First-principles data

When Ar_Ta at a ⟨100⟩-type edge dislocation in Ta (elemental tantalum) [Im-3m, #229] (b = ⟨100⟩, line direction ⟨011⟩, slip plane (011), defect spacing of 9.3 Å along the line) is calculated with DFT (PBEsol), the distance from Ar to its nearest atom (in the bulk) is 2.62 Å and the Löwdin charge of Ar (in the bulk) is 0.54 e.